First-principles data

[r²SCAN+rVV10] BiSiS3 (R-3): formation enthalpy = -0.55 eV/atom
[r²SCANh] AgInS2 (R-3m, #166): formation enthalpy = -0.56 eV/atom
[r²SCAN+U+rVV10] V2SBr4 (C2/c, #15): formation enthalpy = -0.95 eV/atom
[DFT (r2SCAN)] wurtzite-derived Mg2PN3: formation enthalpy = -1.12 eV/atom
[HSEsol] AgBe2BSe4 (I-42m, #121): formation enthalpy = -0.53 eV/atom
[r²SCAN+U] post-spinel Mn3O4: formation enthalpy = -2.02 eV/atom; vs lab value: Mn3O4 (I41/amd): formation enthalpy -1387.8 kJ/mol (298 K)
[DFT-PBE] Sc2TiMnC4 (Immm, #71): formation enthalpy = -0.45 eV/atom
[DFT-PBE] ScSnS2Cl (Pnma): formation enthalpy = -1.40 eV/atom
[DFT (r2SCAN)] Hf2PbC (P63/mmc, #194): formation enthalpy = -0.72 eV/atom
[DFT (r2SCAN)] double perovskite La2CoFeO6 (P21/c): formation enthalpy = -2.66 eV/atom
[DFT-PBE] Na2(OH)Br (P21/m, #11): formation enthalpy = -1.40 eV/atom
[r²SCAN+rVV10] BaTcBr6 (R-3m): formation enthalpy = -1.27 eV/atom
[DFT (r2SCAN)] KBeSb (P-6m2, #187): formation enthalpy = -0.36 eV/atom
[HSEsol] KCdP (P63/mmc, #194): formation enthalpy = -0.40 eV/atom
[DFT (r2SCAN)] NaCuZr2F11 (P-1): formation enthalpy = -3.48 eV/atom
[r²SCAN+U] CdNi4O8 (R-3m): formation enthalpy = -0.92 eV/atom